Calculations on a surface Hf atom (bonded to 6 O; 0.8 Å below the adsorbate-free surface's top heavy atom) beside intact adsorbed SiMe3(NHSiMe3) on bare monoclinic HfO2(001) (coverage 0.95 per nm²) with r2SCAN ΔSCF on r2SCAN+rVV10 geometries (remark: its lab check passed, but had no case like this; the surface is metastable, as it has a lower form; its calibration, in a metal, may not carry over; at best metastable, as a reacted form is lower; a bond of the surface opens; less sure for a transition metal in a compound) yield a BE(Hf 4f7/2) relative to E_vac of the surface prior to adsorption (single-line experimental calibration) of 21.86 eV.